Computed values

the reaction Rh(acac)3* → Rh(CH3C(O)CHC(CH2)O)(acac)2* + H* on Rh(111) precovered with 15.9 Si per nm² (1.57 nm² cell, acac: acetylacetonate) was studied in harmonic transition-state theory on r²SCAN+rVV10//rev-vdW-DF2 (remark: the same calculation in rev-vdW-DF2 missed its lab check on clean surfaces' barriers; the slab's lower magnetic state isn't used), where its log10 of the forward rate coefficient in s⁻¹ at 200 °C equals -4.0, its log10 of the forward rate coefficient in s⁻¹ at 300 °C equals -1.3, its log10 of the forward rate coefficient in s⁻¹ at 400 °C equals 0.6, its log10 kb (s⁻¹ per site, unit coverages) at 300 °C equals -21.0 and its log10 of the reaction probability per gas-surface collision at 300 °C equals -14.4.

The reaction Hf* + 4 F* + 4 Zn(C2H5)2(g) → Hf vacancy + Hf(C2H5)4(g) + 4 ZnF(C2H5)(g) at a top Hf atom (originally bonded to 6 F) on HfF4(100) (1.52 nm² cell) was studied in RPBE//r²SCAN+rVV10 (remark: r2SCAN+rVV10 missed its lab check on which materials etch), where its overall reaction energy per removed atom equals 5.82 eV.

Brittle cleavage parallel to the (001) crystallographic plane of NbAl3 (I4/mmm) (D022 structure, cut between atomic planes 2.14 Å apart, with Al outermost on one side and Nb and Al on the other) was studied in r2SCAN, where its energy per unit area to pull the two half-crystals rigidly apart by 0.15 Å equals 0.114 J/m^2, its energy per unit area to pull the two half-crystals rigidly apart by 0.3 Å equals 0.400 J/m^2, its energy per unit area to pull the two half-crystals rigidly apart by 0.45 Å equals 0.788 J/m^2, its energy per unit area to pull the two half-crystals rigidly apart by 0.6 Å equals 1.219 J/m^2, its energy per unit area to pull the two half-crystals rigidly apart by 0.66 Å equals 1.399 J/m^2 and its energy per unit area to pull the two half-crystals rigidly apart by 0.8 Å equals 1.816 J/m^2.

Within r²SCAN+rVV10, the band of the Ge-Cl stretch of Cl bonded to Ge (one mode per cell) at the reacting site before the step Cl* + H* → HCl(g) (with one atom from each of two neighbouring top atoms that aren't dimerised (GeH-Cl and GeH-H); each site atom also has an outer H) on otherwise H-terminated Si(001)-2×1 (2.4 nm² cell) is found to have a ν̃_harm of 382 cm-1 and a ν̃_harm with H replaced by ²H of 381 cm-1.

MoCl5* + AlH2* → MoCl4* + AlH2Cl* on Mo(110) was studied in harmonic transition-state theory on optB88-vdW//rev-vdW-DF2 (remark: the same calculation in rev-vdW-DF2 missed its lab check on barriers; only an estimate, as no saddle converged), where its 200 °C forward rate constant per site at unit coverages, log10(k/s⁻¹) equals 9.6, its 300 °C forward rate constant per site at unit coverages, log10(k/s⁻¹) equals 10.1, its 400 °C forward rate constant per site at unit coverages, log10(k/s⁻¹) equals 10.5 and its log10 kb (s⁻¹ per site, unit coverages) at 300 °C equals -0.4.

Within r2SCAN, an O atom (bonded to 2 In and 2 Ga at 1.91 to 2.19 Å) in a-InGaO (In:Ga = 2:1) (defect-free, quenched sample 1) (remark: such values missed their lab check; a learned potential made the glass) is found to have a ¹⁷O quadrupole coupling constant (C_Q) of 3.30 MHz and an asymmetry ηQ of the quadrupole coupling tensor of 0.73.

Within HSE06 ΔSCF on r²SCAN geometries, an In atom (neighbours O at 2.11, 2.15, 2.17, 2.23 and 2.25 Å; H at 1.93 Å; nearest metal In at 3.09 Å; 1.93 Å from the defect) at an O vacancy holding one H (charge +1; as H on metal; the missing O was bonded to 2 In and 2 Ga; nearest metals Ga at 2.1 Å, In at 2.2 Å, In at 2.2 Å, Ga at 2.4 Å and In at 3.5 Å) in amorphous 3:2:1 indium-gallium-zinc oxide (remark: not checked against measurements; a learned potential made the glass; without the cell's charged background, about 0.2 eV higher per unit of positive charge) is found to have an In 3d XPS binding energy shift vs. the mean over In atoms in the defect-free film of -0.03 eV.

An O atom (bonded to 2 In, 1 Ga and 1 Zn; 3.21 Å from the defect) at interstitial H (charge -1; as H on metal; nearest metals Zn at 1.8 Å, In at 1.8 Å, Ga at 2.5 Å, Ga at 3.1 Å and In at 3.2 Å) in amorphous 2:2:1 indium-gallium-zinc oxide was studied in LAK on r²SCAN geometries (remark: such values missed their lab check; a learned potential made the glass; usually not the lowest form at this charge; the sign means little, as η is near 1), where its ¹⁷O quadrupole coupling constant (C_Q) equals -1.88 MHz.

Within HSE06, the Mg-vacancy pair (Mg_Si–Va_N) in beta-Si3N4 (in its lowest form at each charge) (remark: not checked against measurements) is found to have an ε(+1/-1) − E_VBM at ΔV/V = -1.5% (hydrostatic) of 1.209 eV, an ε(+1/-1) − E_VBM at ΔV/V = +1.5% (hydrostatic) of 1.389 eV, a CTL (+1/-1) referenced to the valence band edge, -2% in-plane biaxial strain on (001) of 1.034 eV, an ε(+1/-1) − E_VBM for the lowest-energy orientation under [100] uniaxial stress at -1% strain of 1.267 eV and an ε(+1/-1) − E_VBM for the lowest-energy orientation under [100] uniaxial stress at +1% strain of 1.338 eV.

GaEt3 adsorbed on bare amorphous InGaZnO4 (coverage 0.86 per nm², intact) was studied in r²SCAN+rVV10 (remark: partly dissociated, with a bond stretched by over 18%; one small patch, and a learned potential made the glass; at best metastable, as a reacted form is lower in r2SCAN+rVV10), where its shortest C_ads–Zn_surf bond distance equals 2.05 Å, its shortest Ga_ads–O_surf bond distance equals 1.94 Å, its largest change in Ga–C bond distance upon adsorption equals 0.529 Å, its largest change in C–H bond distance upon adsorption equals 0.016 Å and its largest adsorption-induced change in C-C bond length equals 0.010 Å.

NHNH adsorbed on Ru(10-15) was studied in detailed balance with unit sticking on r²SCAN+rVV10//rev-vdW-DF2 (remark: the same calculation in rev-vdW-DF2 missed its lab check on binding energies), where its common logarithm of the desorption rate coefficient k_des in s⁻¹ at 200 °C equals -18.6, its common logarithm of the desorption rate coefficient k_des in s⁻¹ at 300 °C equals -12.3 and its common logarithm of the desorption rate coefficient k_des in s⁻¹ at 400 °C equals -7.9.

Be incorporated on the Co sublattice in fluorite-type CoSi2 (Fm-3m) was studied in RPBE (remark: not checked against measurements), where its relaxation volume ΔV_rel equals -0.7 Å³, its strain derivative of the formation energy under tensile biaxial strain in the (001) plane equals 5 meV/% and its strain derivative of the defect formation energy under uniaxial tension along [100] equals 2 meV/%.

Within a collision-limit estimate on ωB97M-V//PBE0-D3(BJ), the gas-phase reaction Hf(vinyl)4 → Hf(vinyl)3 + vinyl (remark: not checked against measurements) is found to have an upper bound on log10(k∞/s⁻¹) at 200 °C of -20.3, an upper bound on log10(k∞/s⁻¹) at 300 °C of -13.4 and an upper bound on log10(k∞/s⁻¹) at 400 °C of -8.5.

The vacancy-H pair (Va_N–H_i) in Si2N2O (Cmc21) (charge -2, C1 symmetry, local vibrational mode: the only one, mainly a stretch of Si-H) was studied in r2SCAN, where its ν_harm equals 1794 cm-1 and its harmonic frequency with the defect's H replaced by D equals 1286 cm-1.

Within r²SCAN+rVV10, the reaction aniline → aniline* (which only swaps a proton with the surface) on OH-terminated amorphous HfO2 (6.7 OH nm⁻²) (1.19 nm² cell) (remark: this method missed its lab check on barriers; one patch of a glass that a learned potential made; the saddle may be that of another motion; the step only swaps a proton, and leaves the molecule whole) is found to have a ΔE‡ (from the adsorbed state) of 1.13 eV and a ΔETS (vs. separated reactants) of -0.26 eV.

The etch step (*O)2SiF2 + HF(g) → (*O)SiF3 + *OH (HF breaking the Si-O back bond, with a neighbouring group of the surface as the proton's relay) on α-quartz SiO2(0001) with 9.7 geminal silanols per nm² (1.44 nm² cell) was studied in r²SCAN+rVV10 (remark: this method missed its lab check on barriers; a higher saddle may lie on the way; the saddle covers only a later part of the step), where its ΔE‡ relative to the adsorbed state equals 1.04 eV and its apparent activation barrier relative to the separated reactants equals 0.47 eV.

Within RPBE//r²SCAN+rVV10, the removal of one surface atom as RuBr4(g) on Br/RuAl(110) with 12.0 Br atoms nm⁻² adsorbed on the originally clean surface (1.00 nm² cell) (remark: not checked against measurements; a rebuilt layer, which a real surface needn't reach; an upper bound; r2SCAN+rVV10's magnetism here may be an artefact) is found to have an E_removal (easiest site found, any ligands from the surface) of 2.65 eV.

Within r²SCAN-D4//ωB97X-D3(BJ), the gas-phase reaction e + GeBr2I2 → GeBr2I + I⁺ + 2e (remark: not checked against measurements) is found to have a 0 K thermochemical threshold energy of 12.64 eV.

the aqueous cleavage of the Ga-O bond of Ga(OH)2(H2O)-OZn(OH)(H2O)2 (a cluster model of an oxide of In, Ga, Zn or Sn, such as IGZO or ITO) by oxalic acid (3 further explicit waters, etchant at 1 mol/L, a path on which the metal first binds the new group) was studied in ωB97M-V/SMD//B3LYP-D4 (remark: this method missed its lab check; includes the metal's uptake of water; the metal may hold too few waters; forms with a further bridge, which can be much lower, were left out), where its electronic energy change on forming the reactant complex from the isolated reactants equals -119.5 kJ/mol, its electronic energy of INT1 (scissile bond intact, new group other than water bound to the metal) relative to the isolated reactants equals -128.1 kJ/mol, its electronic energy, with respect to the isolated reactants, of the second intermediate with the bond unbroken and a new group other than H2O bound to the metal centre equals -151.5 kJ/mol, its relative electronic energy of TS3 (H transfer, separated reactants set to zero) equals -121.8 kJ/mol, its electronic energy of the third intermediate relative to the separated reactants (with the bond whole and a new group other than water on the metal) equals -123.8 kJ/mol and its ΔEel(separated reactants → product complex) equals -124.2 kJ/mol.

Within CCSD(T)//ωB97X-D3(BJ), the gas-phase dissociation WSF → WS + F (remark: not checked against measurements; a ground state's spin is unsure) is found to have a bond dissociation energy at 0 K of 5.89 eV.

The reaction Si-C + HBr → Si-Br + H-C of one molecule with one Si-C bond in amorphous SiBCN with 8 at.% H (Si28B24N54C8H10 model) (at one 1.93 Å bond picked for a low transition state, with the attacked Si bonded to 3 N and 1 C, and the leaving C to 2 B and 2 Si at angles of 95°, 112° and 129° to the bond) was studied in PBE0-D3(BJ) on r²SCAN+rVV10 geometries (remark: barely checked against measurements; the glass is a bond-switching model; this glass's gap and easiest reactions may be those of defects; probably about 0.2 eV too low, to judge by coupled cluster on molecules), where its transition-state energy relative to the gas-phase molecule and pristine glass equals 0.95 eV and its barrier to reaction from the molecule's energetically most favourable state beside the bond equals 1.55 eV.

the gas-phase dissociative ionization e⁻ + SiF4(PMe3) → SiF3(PMe3) + F⁺ + 2 e⁻ was studied in r²SCAN-D4//ωB97X-D3(BJ) (remark: not checked against measurements), where its 0 K thermochemical threshold energy equals 23.92 eV.

Within rev-vdW-DF2//r²SCAN+rVV10, the reaction Hf* + F* + SiBr4(g) → HfBr* + SiFBr3(g) at the added Hf atom (originally bonded to 6 F) on HfF4(100) with one added HfF4 unit (1.52 nm² cell) (remark: not checked against measurements) is found to have a ΔE_rxn for the ligand-uptake step of -0.18 eV.

Within PBEsol, the band of the bend of GeH bonded to two Ge (the lower in wavenumber of 2 such; one mode per cell) at the reacting site after the step GeH3* → GeH* + H2(g) (at two bonded surface atoms (Ge-GeH3 and Ge-H)) on H/Ge(110) (H-capped everywhere but the reacting site) (1.4 nm² cell) (remark: not checked against measurements; the product may have lower forms) is found to have an IR band intensity per simulation cell (electric field along the surface normal) of 0.2 km/mol.

Sn_Si at a single Shockley stacking fault (1SSF) of type (3,1) on (0001) in SiC (P63mc) (4H polytype, Zhdanov numbers counted towards the Si face, charge 0) was studied in r²SCAN (VASP), where its QTAIM charge of Sn in the site adjacent to the fault plane equals 1.5 e, its d_min(Sn–C) at the site closest to the fault plane equals 2.085 Å, its Sn off-site displacement (site nearest the fault plane) equals 0.00 Å, its Bader charge on Sn in the bulk-like region far from the fault equals 1.5 e, its shortest nearest-neighbour distance d(Sn–C) at a site remote from the fault equals 2.087 Å and its off-site shift Δr(Sn) at a site remote from the fault equals 0.00 Å.

Within LAK, CaPt5 (P6/mmm) (remark: not checked against measurements) is found to have a resistivity–mean free path product for transport along a, constant-λ approximation of 14.5 ×10⁻¹⁶ Ω m², a product of bulk resistivity and electron mean free path for current along c, with constant mean free path of 8.57 ×10⁻¹⁶ Ω m² and a directionally averaged resistivity–mean free path product, constant-λ approximation of 11.8 ×10⁻¹⁶ Ω m².

Within r2SCAN, Ru incorporated on the Zn sublattice in B4 ZnO (in its lowest form at each charge) (remark: not checked against measurements) is found to have a lowest eigenvalue of the elastic dipole tensor in charge state +1, with the Fermi level at the VBM (positive for lattice expansion) of 7.2 eV, an elastic dipole tensor, middle principal component, q = +1, EF at VBM, positive if the defect expands the lattice of 8.1 eV and an elastic dipole tensor, max. principal value (q = +1, EF at VBM, > 0 for expansion) of 8.1 eV.

Within r2SCAN, the inversion domain boundary described by Holt's model, with (10-10) boundary plane, in GaN (P63mc) (after sliding sideways from the ideal structure) (remark: not checked against measurements) is found to have a fault energy per unit area of 3630 mJ/m².

a Pca2_1 Hf0.5Zr0.5O2 (111) slab in vacuum (4 cation layers) (polar axis c, Hf and Zr in alternate planes, with 1 × (OH⁻ added on the positive face and H⁺ added on the negative face) per 45 Å² cell) was studied in LDA on r²SCAN+rVV10 geometries (remark: not checked against measurements), where its surface energy σ (mean of both faces, relative to the crystal and free H2O at 0 K) equals 1.13 J/m^2, its relative energy (references: bulk monoclinic P21/c and free H2O, 0 K) equals 444.9 meV per cation, its bulk energy of the parent phase with respect to monoclinic P21/c bulk equals 43.3 meV per cation and its reaction energy relative to the bare film per pair of charges added to the surfaces, with uptake of H2O (negative if favorable) equals -2.429 eV.

MoCl5 adsorbed on a full inhibitor layer of CF3C2H4SH (bound by CF3C2H4SH + OH* → C3H4SF3* + H2O; 2.7 per nm²), less one molecule per cell, on OH-terminated amorphous Al2O3 (7.2 OH nm⁻²) (1.11 nm² cell) was studied in rev-vdW-DF2//r²SCAN+rVV10 (remark: not checked against measurements; one patch of a glass that a learned potential made; the slab has a lower form), where its molecular adsorption energy (negative if bound) equals -1.76 eV.

Within RPBE//rev-vdW-DF2, adsorbed C2H2 on the Si-terminated (011) facet of PtSi (axes chosen so that b < a < c) (remark: the same calculation in rev-vdW-DF2 missed its lab check) is found to have a chemisorption or physisorption energy (negative if bound) of -1.87 eV and a reaction energy of formation from gaseous CH4 and gaseous H2 of 2.67 eV.

AlClI* → AlCl* + I* on Al/Rh-terminated RhAl(110) was studied in harmonic transition-state theory on r²SCAN+rVV10//rev-vdW-DF2 (remark: the same calculation in rev-vdW-DF2 missed its lab check on barriers; DFT didn't follow the whole path), where its log10 kb (s⁻¹ per site, unit coverages) at 300 °C equals 5.9.